At the HSE06 on r²SCAN geometries level, a Ga atom (neighbours O at 1.82, 1.82 and 1.91 Å; H at 1.58 Å; nearest metal Zn at 2.96 Å; 1.58 Å from the defect) at an O vacancy holding one H (charge +1; as H on metal; the missing O was bonded to 1 In, 2 Ga and 1 Zn; nearest metals Ga at 1.9 Å, Ga at 2.2 Å, In at 2.3 Å, Zn at 2.5 Å and Ga at 3.0 Å) in low-density amorphous structure of InGaZnO₄ at 4.75 grams per cubic centimetre (remark: such values missed their lab check; a learned potential made the glass) shows a C_Q(⁷¹Ga) of 17.6 MHz and a quadrupolar asymmetry of 0.55.